First-principles data

1. a parallel bilayer of boron phosphide on MoS2 in AbA Ab stacking, sites lettered from the bottom, anions in capitals, strained to a common lattice: LDA (remark: not checked against measurements) energy relative to AbA Bc stacking 40.55 meV per unit cell, perpendicular distance between facing atomic planes of neighbouring layers 3.491 Å, out-of-plane potential difference (top minus bottom, in vacuum) 129.9 mV
2. fragmentation SiIN(CH₃)₂(a) → N(CH₃)₂(a) + SiI(a) on (210)-oriented TiSi with silicon termination (axis convention b < c < a): harmonic transition-state theory on r²SCAN+rVV10//rev-vdW-DF2 (remark: the same calculation in rev-vdW-DF2 missed its lab check on barriers) base-10 logarithm of the forward reaction rate constant in s⁻¹ at 200 °C 2.9, base-10 logarithm of the forward reaction rate constant in s⁻¹ at 300 °C 4.8, base-10 logarithm of the forward reaction rate constant in s⁻¹ at 400 °C 6.1, log10(k_rev/s⁻¹) at 300 °C, per site at unit coverages 9.8
3. wurtzite GaN (P63mc), Ca on Ga's site next to a vacancy of N, net spin 0 μB at charge +2 and 1 μB at charge +1: r2SCAN (remark: such barriers missed their lab check, and real ones can be far lower) nonradiative electron capture barrier in the Marcus approximation, charge state +2 before capture 0.52 eV, height of the crossing point above the initial-state minimum in the configuration coordinate diagram, hole capture at q = +1 0.06 eV, Marcus hole-capture barrier, q = +1 0.07 eV
4. polycrystalline bcc W interconnect line with no liner, aspect ratio 2, 295 K, diffuse walls, grain length = line width: r²SCAN + a Boltzmann-Landauer line model (remark: not checked against measurements; some of the line model's inputs missed their lab checks; the comparison may favor copper) resistance ratio versus Cu with 2 nm liner at 10 nm trench width 1.23, resistance ratio versus Cu with 2 nm liner at 20 nm trench width 2.12, resistance ratio versus Cu with 2 nm liner at 50 nm trench width 2.72
5. gas-phase dissociation SnMe2F2 → SnMeF2 + CH3: B2GP-PLYP-D3(BJ)//ωB97X-D3(BJ) (remark: not checked against measurements) energy required to break the bond at T = 0 K 2.89 eV
6. 4H-silicon carbide, point defect Ir_Si, lowest formation energy configuration for each q: DD-r²SCAN (remark: not checked against measurements) minimum principal component of the elastic dipole tensor for q = 0 (positive = expansive) 6.5 eV, intermediate eigenvalue of the elastic dipole tensor in charge state 0 (positive for lattice expansion) 6.5 eV, largest eigenvalue of the defect force-dipole tensor at charge 0 (positive when the defect expands the lattice) 13.7 eV
7. amorphous SiO2 of low density, one CO molecule, at one cell's bottleneck, in a ring of 9 Si and 9 O atoms, centred 2.88 Å from the nearest atom of the undisturbed glass, closest contact C to O 2.85 Å: r²SCAN+rVV10 (remark: not checked against measurements; the glass is a bond-switching model) Ea for permeation (highest transition state on the easiest route through the glass vs. the free gas) -0.14 eV, ETS − E_min for diffusion (TS: highest point of the easiest path through the glass, min: lowest-energy site) 0.17 eV, ZPVE contribution to the permeation energy barrier 0.03 eV
8. orthorhombic scandium digermanide (Cmcm): r2SCAN lattice parameter along the a axis 3.8665 Å, cell parameter along the b axis 15.0658 Å, unit-cell parameter c 3.7867 Å
9. bixbyite indium(III) oxide, point defect Pdᵢ: G0W0@r²SCAN + r²SCAN relaxation energies (remark: a lower state may be missing; less sure for a partly filled d or f shell; the host's gap may be too narrow; not converged with the cell's size; not checked against measurements) (0/+) CTL above the VBM 2.83 eV
10. an adlayer of atomic C on Si-terminated PtSi(011) (axes b < a < c), 1.58 nm² cell: r²SCAN+rVV10//rev-vdW-DF2 (remark: not checked against measurements; the surface itself rearranges; lies above a mixture of thinner and denser layers in rev-vdW-DF2) E_f per adsorbate at 5.7 nm⁻² (average, referenced to CH₄(g) and H₂(g)) 3.31 eV, E_f per adsorbate at 6.3 nm⁻² (average, referenced to CH₄(g) and H₂(g)) 3.39 eV, E_f per adsorbate at 7.6 nm⁻² (average, referenced to CH₄(g) and H₂(g)) 3.46 eV
11. gas-phase reaction cyclo[C(CH(CH3)2)CH2CH2C(CH3)CHCH] → cyclo[C(CH(CH3)2)CHCH2C(CH2)CHCH] + H2: ωB97M(2)//PBE0-D3(BJ) (remark: not checked against measurements) enthalpy of reaction at 298 K 123.7 kJ/mol
12. gaseous As(NH2)3, name: triaminoarsine: ωB97X-D3(BJ) net atomic charge of arsenic in the Hirshfeld scheme 0.30 e, lowest charge on any coordinated NH2 group from Hirshfeld population analysis -0.11 e, maximum Hirshfeld group charge q(NH2) of an individual amido ligand -0.09 e
13. gaseous GaH3(py)⁻, doublet, anion of: trihydrido(pyridine)gallium: ωB97X-D3(BJ) net atomic charge of gallium in the Hirshfeld scheme 0.19 e, Hirshfeld charge q per single-atom H ligand on the central Ga -0.21 e, Hirshfeld charge on the pyridine ligand -0.56 e, net Hirshfeld spin population at the Ga site 0.02, Hirshfeld spin density on each terminal H of the central Ga atom 0, Hirshfeld spin population on the pyridine ligand 0.98
14. Ta at the Σ3 (112)[1-10] symmetric tilt grain boundary in fcc Cu, one solute atom per 0.63 nm²: RPBE (remark: only its sign in r2SCAN was checked against measurements) Rice-Wang embrittlement energy per solute atom, signed negative for embrittlers and positive for cohesion enhancers, solute not redistributed after cleavage 0.82 eV
15. trigonal yttrium oxyfluoride, point defect C_F: r²SCAN with HSE06 band edges (remark: an unsure finite-size correction; the host's gap may be too narrow) (3+/5+) CTL above the VBM 2.36 eV, (3+/5+) CTL below the CBM 4.28 eV
16. gas-phase reaction cyclo[C(CH2CH3)(SiI3)CHCHCHCH] → cyclo[C(CHCH3)CHCHCHCH] + SiHI3: optB88-vdW//PBE0-D3(BJ) (remark: the same calculation in ωB97M-V missed its lab check on main-group barriers) activation enthalpy at 298 K (one step) 253.4 kJ/mol
17. unsupported 6-cation-layer (010) slab cleaved from ferroelectric o-HfO₂ (Pca21), c as the polar axis, uptake of 1 H₂O per surface in a 26 Å² cell: HSE06 on r²SCAN+rVV10 geometries (remark: not checked against measurements; sensitive to the arrangement of H; the k-mesh can miss a band edge) VBM depth below the mean vacuum level of the two faces 7.61 eV, electron affinity referenced to the mean vacuum level of the two surfaces 1.60 eV, theoretical bandgap (counting any surface states) 6.02 eV
18. reaction Ti(CH3CH(CH3)O)2* → Ti(CH3CH(CH3)O)(CH3C(CH3)O)* + H* on N/Ti-terminated TiN(100): optB88-vdW//rev-vdW-DF2 (remark: the same calculation in rev-vdW-DF2 missed its lab check; the barrier may be too low, as DFT didn't follow the whole path; the top lies below the separated reactants or products) transition-state energy relative to the adsorbed reactant 0.85 eV
19. cubic zinc selenide (F-43m), Mn_Zn at the ISF on the (111) plane, in the q = 0 charge state: r2SCAN Bader charge of Mn at the site nearest the fault plane 1.14 e, nearest-neighbor distance of Mn on the site nearest the fault plane 2.521 Å, Bader charge of Mn far from the fault 1.13 e, nearest-neighbor distance of Mn far from the fault 2.516 Å, relaxation volume far from the fault 4.9 Å3
20. unpassivated a-Al₂O₃ slab without adsorbates, reaction MoF6 → MoF5* + F*, in-plane cell area 1.11 nm², pressure of the gas 10 Pa: transition-state theory on rev-vdW-DF2//r²SCAN+rVV10 (remark: this method missed its lab check on sticking probabilities; a higher saddle may lie on the way; one patch of a glass that a learned potential made; the adsorbed molecule has a nearly broken bond; the product can fall back, so it assumes a further step that takes 1 s) log₁₀ of the net reaction rate per surface site (s⁻¹) at 150 °C, side reactions ignored 2.5, log₁₀ of the net reaction rate per surface site (s⁻¹) at 250 °C, side reactions ignored 2.3, log₁₀ of the net reaction rate per surface site (s⁻¹) at 350 °C, side reactions ignored 2.2, log₁₀ of the net reaction rate per surface site (s⁻¹) at 450 °C, side reactions ignored 2.0
21. a-InGaZnO (In:Ga:Zn = 2:1:1), In atom (bonded to 5 O; to 6 O without the defect; 2.73 Å from the defect) at an O vacancy holding one H (charge -1; as H on metal; the missing O was bonded to 3 In and 1 Zn; nearest metals Zn at 1.8 Å, In at 2.2 Å, In at 2.7 Å, In at 2.8 Å and In at 3.4 Å): r2SCAN (remark: such values missed their lab check, which had only other elements; a learned potential made the glass; it may ionize in a larger cell; metals trap two of the electrons, and in HSE06 such forms are almost never as stable as charge +1) ¹¹⁵In NQCC (C_Q) -144 MHz, asymmetry parameter of the nuclear quadrupole interaction 0.89
22. Si-substituted ZrO₂ with the tetragonal P42/nmc structure and an Si cation fraction of 6.25%, 0% biaxial strain relative to the polar phase's (111) plane, lowest-energy orientation for this phase, one Zr₃₀Si₂O₆₄ SQS cell: HSE06 on r²SCAN+rVV10 geometries (remark: the same calculation in r2SCAN+rVV10 missed its lab check) energy above the polar Pca2_1 film -26.1 meV per formula unit
23. cubic indium phosphide (F-43m), point defect Gd_In, electrically neutral, 1x10^20 defects/cc: r²SCAN + T-matrix and Boltzmann transport (remark: this method missed its lab check) phononic thermal conductivity kph at 200 K 33.8 W/m-K, phononic thermal conductivity kph at 400 K 18.8 W/m-K, phononic thermal conductivity kph at 600 K 13.0 W/m-K
24. tetragonal molybdenum disilicide (I4/mmm), interstitial Al (Alᵢ) diffusion: PBEsol on r²SCAN geometries (remark: not checked against measurements) Em in the (001) plane 0.93 eV, upper limit on the migration energy for diffusion in all three dimensions 3.41 eV